Computed values

orthorhombic In3Al3P2As4 [C222]; MACE-MPA-0 (machine-learned potential); isotropic shear modulus μ (Hill approximation): 28.92 GPa; aggregate Young's modulus Y (VRH): 76.13 GPa; highest Γ-point phonon frequency of the simulation cell: 381.7 cm-1; ν_H: 0.316; Vickers hardness (empirical model): 4.366 GPa; polycrystalline longitudinal sound velocity: 5.002 km s⁻¹
orthorhombic Ru3Ni [Pmmm]; PET-OMat-S (machine-learned potential); isotropic shear modulus μ (Hill approximation): 150.9 GPa; aggregate Young's modulus Y (VRH): 381.9 GPa; ν_H: 0.265; polycrystalline longitudinal sound velocity: 6.418 km s⁻¹; aggregate shear-wave velocity V_S: 3.630 km s⁻¹; elastic-constant Debye temperature T_D: 509.7 K
monoclinic Ni2CuAu5 [P2/m]; EAM (force field); isotropic shear modulus μ (Hill approximation): 35.80 GPa; aggregate Young's modulus Y (VRH): 99.60 GPa; highest Γ-point phonon frequency of the simulation cell: 202.0 cm-1; alloy formation enthalpy from the R-3m parent compounds NiCu3 and NiAu3: -43.89 meV atom⁻¹; ν_H: 0.391; polycrystalline longitudinal sound velocity: 3.531 km s⁻¹
Y2Bi3SbO8Br2 [I4mm]; MACE-MPA-0+D3(BJ) (machine-learned potential); isotropic shear modulus μ (Hill approximation): 39.83 GPa; aggregate Young's modulus Y (VRH): 103.3 GPa; highest Γ-point phonon frequency of the simulation cell: 544.9 cm-1; alloy formation enthalpy from the P4/mmm parent compounds YBi2O4Br and YSb2O4Br: -12.07 meV atom⁻¹; ν_H: 0.297; polycrystalline longitudinal sound velocity: 4.299 km s⁻¹
cubic strontium hafnate [Pm-3m]; PBE+U; isotropic shear modulus μ (Hill approximation): 101.0 GPa; aggregate Young's modulus Y (VRH): 251.4 GPa; stiffness matrix element C11: 345.4 GPa; stiffness matrix element C12: 73.06 GPa; stiffness matrix element C44: 82.57 GPa; ν_H: 0.244 [lab value: SrHfO3 (orthorhombic perovskite, Pnma): shear modulus = 87.9 GPa (ceramic, 298 K, 91% dense, ultrasonic pulse-echo), Young's modulus = 220 GPa (ceramic, 298 K, 91% dense, ultrasonic pulse-echo)]
tetragonal ordered AlSb0.5As0.5 [P-4m2]; r2SCAN; isotropic shear modulus μ (Hill approximation): 37.82 GPa; aggregate Young's modulus Y (VRH): 94.91 GPa; alloy formation enthalpy from the F-43m parent compounds AlAs and AlSb: 39.81 meV atom⁻¹; ν_H: 0.255; polycrystalline longitudinal sound velocity: 5.367 km s⁻¹; aggregate shear-wave velocity V_S: 3.079 km s⁻¹
BaSrZrSnO6 [F-43m]; rigid-ion Morse (force field); isotropic shear modulus μ (Hill approximation): 95.70 GPa; aggregate Young's modulus Y (VRH): 240.8 GPa; ν_H: 0.258; polycrystalline longitudinal sound velocity: 6.866 km s⁻¹; aggregate shear-wave velocity V_S: 3.921 km s⁻¹; elastic-constant Debye temperature T_D: 536.2 K
trigonal ordered HgS0.5Se0.5 [P3m1]; PBEsol (remark: doubtful); isotropic shear modulus μ (Hill approximation): 14.04 GPa; aggregate Young's modulus Y (VRH): 38.81 GPa; stiffness matrix element C11: 74.01 GPa; stiffness matrix element C12: 48.90 GPa; stiffness matrix element C13: 39.61 GPa; stiffness matrix element C33: 87.93 GPa
triclinic SnSiGeO6 [P1]; SevenNet-l3i5 (machine-learned potential); isotropic shear modulus μ (Hill approximation): 19.87 GPa; aggregate Young's modulus Y (VRH): 48.83 GPa; highest Γ-point phonon frequency of the simulation cell: 959.0 cm-1; alloy formation enthalpy from the C2 parent compounds SnGe2O6 and SnSi2O6: 4.929 meV atom⁻¹; ν_H: 0.229; polycrystalline longitudinal sound velocity: 3.835 km s⁻¹
cubic Ca3ZnO4 [P-43m]; MACE-MPA-0 (machine-learned potential); isotropic shear modulus μ (Hill approximation): 23.05 GPa; aggregate Young's modulus Y (VRH): 62.62 GPa; stiffness matrix element C11: 91.14 GPa; stiffness matrix element C12: 64.73 GPa; stiffness matrix element C44: 33.48 GPa; highest Γ-point phonon frequency of the simulation cell: 428.0 cm-1
SnSi4Ge2C3 [Imm2]; PET-OMAD-S (machine-learned potential); isotropic shear modulus μ (Hill approximation): 70.87 GPa; aggregate Young's modulus Y (VRH): 178.6 GPa; highest Γ-point phonon frequency of the simulation cell: 734.3 cm-1; alloy formation enthalpy from the Imm2 parent compounds SnSi4Ge5 and SnSi4C5: 293.4 meV atom⁻¹
In3Al3AsP2Bi3 [Cm]; PBE; isotropic shear modulus μ (Hill approximation): 23.59 GPa; aggregate Young's modulus Y (VRH): 60.26 GPa; highest Γ-point phonon frequency of the simulation cell: 385.6 cm-1; alloy formation enthalpy from the R3m parent compounds InAlAsBi and InAlPBi: -0.226 meV atom⁻¹; ν_H: 0.277; polycrystalline longitudinal sound velocity: 3.747 km s⁻¹
InGaSeTe [R3m]; SevenNet-0+D3(BJ) (machine-learned potential); isotropic shear modulus μ (Hill approximation): 7.79 GPa; aggregate Young's modulus Y (VRH): 20.77 GPa; stiffness matrix element C11: 42.04 GPa; stiffness matrix element C12: 18.88 GPa; stiffness matrix element C13: 11.79 GPa; stiffness matrix element C33: 26.09 GPa
rhombohedral Lu3Sc2N5 [R-3m]; PET-MAD-S 1.6 (machine-learned potential); isotropic shear modulus μ (Hill approximation): 156.1 GPa; aggregate Young's modulus Y (VRH): 361.6 GPa; stiffness matrix element C11: 379.0 GPa; stiffness matrix element C12: 72.73 GPa; stiffness matrix element C13: 72.81 GPa; stiffness matrix element C33: 392.4 GPa
RuNiSi2 [P21]; MACE-MPA-0+D3(BJ) (machine-learned potential); isotropic shear modulus μ (Hill approximation): 96.38 GPa; aggregate Young's modulus Y (VRH): 255.1 GPa; ν_H: 0.323; polycrystalline longitudinal sound velocity: 6.959 km s⁻¹; aggregate shear-wave velocity V_S: 3.557 km s⁻¹; elastic-constant Debye temperature T_D: 521.6 K
RbAlHf2S6 [P4/mmm]; SevenNet-l3i5+D3(BJ) (machine-learned potential); isotropic shear modulus μ (Hill approximation): 31.92 GPa; aggregate Young's modulus Y (VRH): 82.78 GPa; stiffness matrix element C11: 117.8 GPa; stiffness matrix element C12: 54.27 GPa; stiffness matrix element C13: 25.79 GPa; stiffness matrix element C33: 163.6 GPa